Calculated properties

* pyrochlore V2Lu2O7 (Fd-3m, cubic), +1.2% uniaxial strain along [110]: DFT (r2SCAN) net moment 0.2 μB/atom; vs expt.: unstrained V2Lu2O7 (pyrochlore, Fd-3m): saturation moment per atom 0.169 μB (4.2 K)
* VBaF6 (R-3m, rhombohedral): hybrid DFT (HSE06) net moment 0.1 μB/atom
* CoFe3B2 (Fmm2, orthorhombic): DFT-PBEsol net moment 1.0 μB/atom
* MnO (P6_3mc, hexagonal): SCAN (remark: not the ground state) net moment 2.5 μB/atom
* AlMnRh2 (P4/mmm, tetragonal): optB88-vdW net moment 1.0 μB/atom
* ordered MgScMo0.5W0.5O4 (C2/m, monoclinic), +0.75% uniaxial strain along [010]: vdW-DF2 (remark: not the ground state; doubtful: the run may have ended in a false, metastable or unconverged electronic or spin state) net moment 0.0 μB/atom
* CuCaF6 (R-3, rhombohedral), -0.8% biaxial strain in the (0001) plane: DFT-PBEsol net moment 0.1 μB/atom
* Co6ZnGaSn4 (P6/mmm), on the lattice of Co6ZnGaGe4: DFT-PBEsol net moment 0.1 μB/atom